reactant complex of the gas-phase oxidative addition Cu(hfac) + HI → CuH(hfac)I, singlet; hfac: hexafluoroacetylacetonate by ωB97X-D3(BJ) -> I–H distance (bond broken in the reaction) 1.61 angstrom, MBO(I–H) for the bond broken during the reaction 0.95, Cu–I distance (bond formed in the reaction) 2.46 angstrom, Mayer bond order (MBO) of the Cu–I bond created during the reaction 0.64, Cu–H distance (bond formed in the reaction) 3.12 angstrom, Mayer bond order (MBO) of the Cu–H bond created during the reaction 0.00